Computed values

Compound; Symmetry; System; Method; Result
Zr3AsSe3; No. 176; -; r2SCAN; net magnetic moment μ 0.0 μB/atom
Sr2Cd3O5; No. 160; -; r2SCAN; "theoretical density 5.83 g cm⁻³; energy relative to the most stable decomposition products 92 meV atom⁻¹; cohesive energy 3.96 eV per atom"
ThPaPt4; I4mm; -; r2SCAN; net magnetic moment μ 0.0 μB/atom
Lu4NH4; No. 164; wavelength: 633, thickness: 10; PBE, from the optical spectrum; intraband plasma frequency 2.57 eV